First-principles data

tetragonal P42/nmc HfO2 (epitaxially strained to the (011) plane of the polar phase at +2% biaxial strain, in its own lowest-energy orientation) was studied in r2SCAN+rVV10 (remark: the tetragonal cell is distorted, and is tetragonal only on average), where its average effective coordination number of Hf equals 6.1, its mean bond length around Hf equals 2.115 Å, its average effective coordination number of O equals 3.1 and its mean bond length around O equals 2.117 Å. Within r2SCAN+rVV10, P21/c Hf0.5Zr0.5O2 (epitaxially strained to the (001) plane of the polar phase at +2% biaxial strain, in its own lowest-energy orientation, single Hf16Zr16O64 SQS) is found to have an average effective coordination number of Hf of 6.7, a mean bond length around Hf of 2.126 Å, an average effective coordination number of Zr of 6.7, a mean bond length around Zr of 2.138 Å, an average effective coordination number of O of 3.4 and a mean bond length around O of 2.134 Å. Hf-doped rutile TiO2 (1 Hf replacing Ti in 8 formula units) ((101) film coherently strained to IrO2, space group P-1) was studied in r2SCAN+rVV10 (remark: not checked against measurements; for one orientation of the dopants), where its effective CN of Hf atoms equals 6, its maximum hafnium offset with respect to its site in the ideal structure equals 0.00 Å and its maximum oxygen offset with respect to its site in the ideal structure equals 0.14 Å. Within r2SCAN+rVV10, Hf-doped anatase TiO2 (1 Hf replacing Ti per 8 f.u.) (P2 phase, (001) film, biaxial strain of +2%) (remark: not checked against measurements) is found to have an effective CN of Hf atoms of 6, a maximum hafnium offset with respect to its site in the ideal structure of 0.02 Å and a maximum oxygen offset with respect to its site in the ideal structure of 0.13 Å. Within r2SCAN+rVV10, defective monoclinic Hf0.5Zr0.5O2 (P21/c) containing non-charge-compensated O vacancies, 1.56% of O sites (epitaxially strained to the (001) plane of the polar phase at -2% biaxial strain, in its own lowest-energy orientation, single Hf16Zr16O63 SQS) is found to have an average effective coordination number of Hf of 6.7, a mean bond length around Hf of 2.110 Å, an average effective coordination number of Zr of 6.4, a mean bond length around Zr of 2.118 Å, an average effective coordination number of O of 3.4 and a mean bond length around O of 2.114 Å. perovskite-phase SrHfO3 with 1 scandium and 1 niobium co-substituted for hafnium in every 8 formula units (most stable of the configurations tested, unstressed P-1 structure) was studied in r2SCAN+rVV10 (remark: not checked against measurements), where its effective CN of Hf atoms equals 6, its maximum hafnium offset with respect to its site in the ideal structure equals 0.00 Å, its mean bond distance around Nb equals 1.995 Å, its smallest nearest-neighbor distance around Nb equals 1.965 Å, its effective CN of Nb atoms equals 6 and its maximum niobium offset with respect to its site in the ideal structure equals 0.00 Å. SrHfO3 perovskite (+2% biaxial strain in the (001) film plane, Pnma symmetry) was studied in r2SCAN+rVV10 (remark: not checked against measurements), where its effective CN of Hf atoms equals 6, its maximum hafnium offset with respect to its site in the ideal structure equals 0.00 Å and its maximum oxygen offset with respect to its site in the ideal structure equals 0.45 Å. Within r2SCAN+rVV10, polar orthorhombic (Pca21) HfO2 with uncompensated vacancies on 1.56% of the O sites (clamped to the polar phase's (111) plane at 0% biaxial strain, in its own lowest orientation, Hf32O63 cell) is found to have an average effective coordination number of Hf of 6.7, a mean bond length around Hf of 2.130 Å, an average effective coordination number of O of 3.4 and a mean bond length around O of 2.129 Å. Within r2SCAN+rVV10, (Mg, Hf) co-doped layered hexagonal Al0.67Sc0.33N with 2.08% Mg and 2.08% Hf on the cation sites, layers held flat (0 GPa, Al30Sc16HfMgN48 quasirandom supercell, single configuration) is found to have an average effective coordination number of Hf of 4.9, a mean bond length around Hf of 2.091 Å, an average effective coordination number of N of 4.6 and a mean bond length around N of 2.020 Å. Within r2SCAN+rVV10, SrHfO3 perovskite with 1 Ca on Hf sites and 1 oxygen vacancy per 8 f.u. (lowest-energy configuration found, zero stress, space group P1) (remark: not checked against measurements) is found to have an effective CN of Hf atoms of 5.8, a maximum hafnium offset with respect to its site in the ideal structure of 0.19 Å, a mean bond distance around Ca of 2.198 Å, a smallest nearest-neighbor distance around Ca of 2.171 Å, an effective CN of Ca atoms of 5 and a maximum calcium offset with respect to its site in the ideal structure of 0.02 Å. Within r2SCAN+rVV10, defective monoclinic HfO2 (P21/c) containing non-charge-compensated O vacancies, 3.12% of O sites (Hf32O62 supercell in its lowest-energy orientation, clamped to the 0% biaxially strained (111) plane of the polar phase) (remark: the monoclinic phase is strongly distorted) is found to have an average effective coordination number of Hf of 6.1, a mean bond length around Hf of 2.115 Å, an average effective coordination number of O of 3.2 and a mean bond length around O of 2.119 Å. Within r2SCAN+rVV10, O-deficient, N-doped monoclinic HfO2 (P21/c), 3.12% of anion sites holding N and 1.56% of O sites empty for charge neutrality (Hf32O61N2 supercell in its lowest-energy orientation, clamped to the +2% biaxially strained (001) plane of the polar phase) is found to have an average effective coordination number of Hf of 6.6, a mean bond length around Hf of 2.124 Å, an average effective coordination number of N of 3.8, a mean bond length around N of 2.126 Å, an average effective coordination number of O of 3.4 and a mean bond length around O of 2.126 Å. monoclinic (P21/c) HfO2 with N on 1.56% of the anion sites and F on 1.56% of the anion sites (Hf32O62NF periodic cell, no epitaxial constraint, relaxed lattice) was studied in r2SCAN+rVV10, where its average effective coordination number of Hf equals 6.7, its mean bond length around Hf equals 2.127 Å, its average effective coordination number of O equals 3.4, its mean bond length around O equals 2.127 Å, its average effective coordination number of N equals 3.9 and its mean bond length around N equals 2.109 Å. Within r2SCAN+rVV10, polar orthorhombic (Pca21) HfO2 with Se on 6.25% of the anion sites (Hf32O60Se4 periodic cell, no epitaxial constraint, relaxed lattice) is found to have an average effective coordination number of Hf of 6.4, a mean bond length around Hf of 2.142 Å, an average effective coordination number of O of 3.4, a mean bond length around O of 2.138 Å, an average effective coordination number of Se of 3.9 and a mean bond length around Se of 2.656 Å. Within r2SCAN+rVV10, rutile TiO2 with 1 Hf for Ti in 8 formula units ((101) film clamped to the lattice of RuO2, space group P-1) (remark: not checked against measurements; for one orientation of the dopants) is found to have an effective CN of Hf atoms of 6, a maximum hafnium offset with respect to its site in the ideal structure of 0.00 Å and a maximum oxygen offset with respect to its site in the ideal structure of 0.14 Å. Within r2SCAN+rVV10, perovskite SrTiO3 with 1 Hf for Ti in 4 formula units ((111) film at +2% biaxial strain, space group P1) (remark: not checked against measurements; for one orientation of the dopants) is found to have an effective CN of Hf atoms of 6, a maximum hafnium offset with respect to its site in the ideal structure of 0.04 Å, a mean bond distance around Ti of 1.951 Å, a smallest nearest-neighbor distance around Ti of 1.851 Å, an effective CN of Ti atoms of 5.5 and a maximum titanium offset with respect to its site in the ideal structure of 0.17 Å.